Simulation summary

Within DFT (PBE), ScTaS₂ (P-3m1, #164) is found to have a density of states within about 0.2 eV of the Fermi level of 0.309 states/eV per atom, a mean Fermi velocity of 3.175 10⁵ m/s, a shear modulus (Hill average) of 84.74 GPa, a Young's modulus (Hill average) of 212.0 GPa, an elastic constant C11 of 205.9 GPa and an elastic constant C12 of 101.4 GPa. Cs₂Ni₃P₂I₂ (Fmm2, #42) (under biaxial strain of +0.5% in the (100) plane) was studied in DFT (PBEsol), where its longest distance from Cs to its first shell of neighbours equals 3.927 Å and its strain normal to the (100) plane equals -0.349 %. LiNbO3-type ZnGeO3 (R3c) (-1% biaxial strain in the (0001) plane) was studied in PBE+D3, where its mean electron effective mass equals 0.20 m_e. KLaZr₂Se₆ (P4/mmm, #123) (at 4.5 GPa) was studied in DFT (PBEsol), where its lattice constant a equals 5.054 Å, its lattice constant c equals 10.15 Å, its density equals 5.345 g/cm³, its mean distance to the nearest neighbour equals 2.725 Å, its shortest distance from K to its first shell of neighbours equals 3.573 Å and its longest distance from K to its first shell of neighbours equals 3.851 Å. Within DFT (LDA), ilmenite-type manganese metastannate (+3% biaxial strain in (0001), no Poisson relaxation) is found to have a net magnetic moment of 0.00 μB/atom. HfSi₅N₈ (I-4, #82) was studied in DFT (PBEsol), where its lattice constant a equals 6.673 Å, its lattice constant c equals 6.584 Å, its density equals 4.882 g/cm³, its mean distance to the nearest neighbour equals 1.758 Å, its shortest distance from N to its first shell of neighbours equals 1.710 Å and its longest distance from N to its first shell of neighbours equals 1.810 Å. Cu₂GeSe₃ (copper germanium selenide) (Cm, #8) was studied in SCAN (remark: doubtful: it includes the strain energy of another functional's geometry), where its energy relative to the Imm2 order equals 61.43 meV/atom. Within DFT (PBEsol), ZrTaGe2 (Pmm2) (at 2.5 GPa) is found to have a density of states within about 0.2 eV of the Fermi level of 0.471 states/eV per atom. ordered CdS₀.₂₅Se₀.₅Te₀.₂₅ (Pm, #6) was studied in PET-MAD-S 1.6 (machine-learned potential), where its bulk modulus equals 47 GPa. Cd6S3Se2Te (P3m1) (+1.5% biaxial strain in the (0001) plane) was studied in Stillinger-Weber (force field), where its volume equals 27.7 Å³/atom. ordered Hf₀.₅Ti₀.₅O₂ (C2/m, #12) (+1.6% biaxial strain in (001), no Poisson relaxation) was studied in rev-vdW-DF2, where its calculated smallest direct gap equals 2.921 eV. TaW (Cmmm) (-3.6% biaxial strain in the (100) plane) was studied in CHGNet 0.3.0 (machine-learned potential), where its energy relative to the unstrained cell equals 22.82 meV/atom and its mean in-plane stress, positive in tension equals -5.130 GPa. Within HSEsol, ordered Sn₀.₁₂₅Si₀.₈₇₅C (P3m1, #156) (under biaxial strain of -1.2% in the (0001) plane) is found to have a calculated smallest direct gap of 3.290 eV. Ta₂WCrP₄ (P3m1, #156) was studied in SevenNet-l3i5 (machine-learned potential), where its volume equals 14.9 Å³/atom. MgCdZn2O4 (P3m1) was studied in MACE-MPA-0 (machine-learned potential), where its formation energy equals -1.73 eV/atom. Within GFN1-xTB (tight binding), PbSi₄C₅ (R3m, #160) is found to have a lowest optical phonon at the zone centre (negative if imaginary) of 79.99 cm⁻¹.